DFT results

compound & space group & method & remark & result \\
\hline
TbFe4Al8 & I4/mmm & r2SCAN & - & mean net atomic charge of Tb from Bader analysis 1.40 e; mean net atomic charge of Fe from Bader analysis -1.90 e; mean net atomic charge of Al from Bader analysis 0.77 e \\
Lu2ZnS4 & Pnma & r2SCAN & - & valence-band separation E$_{v1}$ − E$_{v2}$ 0.00 eV \\
Li3Y2PuS6 & C2/m & r2SCAN & - & μ_Pu 4.70 Bohr magnetons \\
Hf$_2$CuAl & P4/mmm, #123 & r2SCAN & - & ρλ along the worst axis 23.9 ×10⁻¹⁶ Ω m² \\
Sr$_2$Cu$_3$ZnAl$_4$ & P-4m2, #115 & r2SCAN & - & abs. cross section per particle volume (small sphere in water, 400–700 nm) 27 μm²/μm³; abs. cross section per particle volume (small sphere in water, 700–1350 nm) 4.5 μm²/μm³ \\
WIrP & Pnma, #62 & r2SCAN & - & W 5d partial density of states at the Fermi level per eV per W atom 0.21; Ir 5d partial density of states at the Fermi level per eV per Ir atom 0.14; P 3p partial density of states at the Fermi level per eV per P atom 0.029 \\
RbAuUSe3 & Cmcm & r2SCAN+rVV10 shifted to the HSE06 gap & - & theoretical onset energy in excess of the band gap E$_g$ 0.29 eV; direct absorption edge (α = 10 μm⁻¹) 2.28 eV; direct optical absorption coefficient α at λ = 589 nm 0.00 per μm; limiting efficiency of a 0.5-micrometre-thick solar cell based on the direct absorption spectrum 13.4 % \\
Cu5SbCl12 & C2/m & r2SCAN+rVV10 & - & max. atomic-sphere spin moment m$_s$ 0.56 Bohr magnetons \\
ZrPtSb & Pnma, #62 & r2SCAN & - & V$_{zz}$(Zr) 3.59 ×10²¹ V/m²; (V$_{xx}$ − V$_{yy}$)/V$_{zz}$ at the Zr site 0.73; Zr quadrupolar coupling constant C$_Q$ (absolute value) 15.3 MHz; highest Zr NQR frequency 4.23 MHz; V$_{zz}$(Sb) 11.6 ×10²¹ V/m²; (V$_{xx}$ − V$_{yy}$)/V$_{zz}$ at the Sb site 0.27 \\
Cs$_5$SbS$_4$F$_2$ & Amm2, #38 & r2SCAN+rVV10 & - & theoretical band gap 2.6 eV \\
Li$_2$CoRh$_2$O$_6$ & C2/m, #12 & r2SCAN+U & - & shortest Co–O distance 1.90 Å; shortest Rh–O distance 2.00 Å; shortest Li–O distance 2.07 Å \\
HfNi$_4$Pd & F-43m, #216 & r2SCAN & - & modulus of elasticity in shear 101 GPa; elastic modulus 260 GPa; ν 0.29; mass per unit volume 11.4 g cm⁻³; K 209 GPa; universal anisotropy 0.02 \\
Rb$_2$Ga$_3$ & I4/mmm, #139 & r2SCAN with spin–orbit coupling & - & hole-band spin splitting 0.00 meV; VB spin-splitting coefficient α 0.00 eV Å; conduction-band spin splitting 0.00 meV; spin-splitting parameter α of the conduction band 0.00 eV Å \\
Mg$_7$FeSi$_4$O$_{16}$ & P-1, #2 & r2SCAN+U & - & electron effective mass at 4° from the normal to the ac plane 9.3 m_0; effective mass of electrons at an angle of 4° to the crystallographic a axis 16 m_0 \\
Hf$_3$Al$_3$N & Fd-3m, #227 & r2SCAN & metallic, and in good metals electrons carry most of the heat & bulk modulus divided by modulus of rigidity 1.52; longitudinal wave velocity 5.52 km s⁻¹; transverse speed of sound 3.27 km s⁻¹; average speed of sound 3.62 km s⁻¹; Θ$_D$ 429 K; minimum lattice thermal conductivity 1.1 W/(m·K) \\
N$_2$S$_4$O$_2$ & P-1, #2 & r2SCAN+rVV10 & - & mean Bader basin volume V$_{Bader}$ of N 16.0 Å3; mean Bader basin volume V$_{Bader}$ of S 19.2 Å3; mean Bader basin volume V$_{Bader}$ of O 17.8 Å3 \\
Yb$_2$ScSbO$_6$ & P2$_1$/c, #14 & r2SCAN & - & real relative permittivity (n² − k²) at 633 nm 0.93; imaginary part of the dielectric function at 633 nm 3.5 \\
Ca$_3$Ni$_2$Si$_4$O$_{14}$ & C2/c, #15 & r2SCAN+U & - & density of states effective mass for electrons 7.9 m_0; conduction-band effective DOS at 300 K 5.6e+20 per cm³; splitting between the lowest CB and the next like-spin CB 0.00 eV; energy of the opposite-spin conduction band minimum above the CBM 1.58 eV; valence-band hole effective mass 12 m_0; hole DOS effective mass 9.4 m_0 \\
Mo$_3$MnB$_4$ & Pmm2, #25 & r2SCAN & - & bare plasma frequency ω$_{pl}$ 4.53 eV; rms Fermi velocity ⟨v_F²⟩^(1/2) 5.03 ×10⁵ m/s; ρ$_0$ × λ 12.9 ×10⁻¹⁶ Ω m²; smallest principal plasma frequency 3.93 eV; max. plasma freq. 5.29 eV; resistivity scaling figure of merit ρλ for the best axis 8.96 ×10⁻¹⁶ Ω m² \\
NbV$_2$Ga & P4/mmm, #123 & r2SCAN & - & real relative permittivity (n² − k²) at 633 nm 7.1; imaginary part of the dielectric function at 633 nm 30 \\
Ta$_4$SiSb$_2$ & I4/mcm, #140 & r2SCAN & - & Fermi-level density of states g(E$_F$) in the presence of SOC 0.51 per eV per atom \\
C$_2$H$_{12}$O$_4$S & P2$_1$/c, #14 & r2SCAN with spin–orbit coupling & - & hole-band spin splitting 0.00 meV; VB spin-splitting coefficient α 0.00 eV Å; conduction-band spin splitting 0.00 meV; spin-splitting parameter α of the conduction band 0.00 eV Å \\
Rh$_2$FeSi & I4/mmm, #139 & r2SCAN & - & μ_Rh 0.43 Bohr magnetons; μ_Fe 3.30 Bohr magnetons \\
Cu6ScO8I & Fm-3m & HSE06 & - & theoretical E$_g$ (one spin channel) 2.69 eV \\
CaAg$_8$Zn$_2$ & C2/m, #12 & r2SCAN & - & bare plasma frequency ω$_{pl}$ 5.70 eV; rms Fermi velocity ⟨v_F²⟩^(1/2) 9.58 ×10⁵ m/s; ρ$_0$ × λ 15.2 ×10⁻¹⁶ Ω m²; smallest principal plasma frequency 5.03 eV; max. plasma freq. 6.24 eV; resistivity scaling figure of merit ρλ for the best axis 13.0 ×10⁻¹⁶ Ω m² \\
NbNiGa & F-43m, #216 & r2SCAN & - & shortest Nb–Ni distance 2.47 Å; shortest Ni–Ga distance 2.47 Å \\
Na3LiNiSeO6 & C2 & r2SCAN+U & - & magnetization M 0.2 Bohr magnetons per atom \\
ScPd8In2 & C2/m & r2SCAN & - & real relative permittivity (n² − k²) at 633 nm -4.3; imaginary part of the dielectric function at 633 nm 19 \\
EuZn$_2$P$_2$ & P-3m1, #164 & r2SCAN & - & mean Bader basin volume V$_{Bader}$ of Eu 19.3 Å3; mean Bader basin volume V$_{Bader}$ of Zn 14.1 Å3; mean Bader basin volume V$_{Bader}$ of P 25.4 Å3 \\
Mg4Pd7Au & P-1 & r2SCAN & - & bare plasma frequency ω$_{pl}$ 5.20 eV; rms Fermi velocity ⟨v_F²⟩^(1/2) 6.81 ×10⁵ m/s; ρ$_0$ × λ 13.1 ×10⁻¹⁶ Ω m²; smallest principal plasma frequency 4.57 eV; max. plasma freq. 5.71 eV; resistivity scaling figure of merit ρλ for the best axis 11.0 ×10⁻¹⁶ Ω m² \\
C13H20O5 & P21 & r2SCAN+rVV10 & - & ΔE$_f$ -0.3 eV atom⁻¹ \\
CsTiVF6 & Imma & r2SCAN+U & - & density of states effective mass for electrons 6.2 m_0; conduction-band effective DOS at 300 K 3.9e+20 per cm³; splitting between the lowest CB and the next like-spin CB 0.12 eV; energy of the opposite-spin conduction band minimum above the CBM 0.71 eV; valence-band hole effective mass 5.6 m_0; hole DOS effective mass 4.2 m_0 \\